At the r2SCAN+rVV10 level, In2SbTe5 (#12) shows a formation energy of -0.2 eV/atom.